DFT results

## GaAl4N5 (I4/m)
HLE17 results
calculated lowest direct bandgap: 4.239 eV